Computed values

Formula & Symmetry & Functional & Average DOS within approximately ±0.4 eV of the Fermi level [states/eV per atom] \\
\hline
Nb$_3$Si$_5$C$_8$ & P3m1 & HSE & 0.250 \\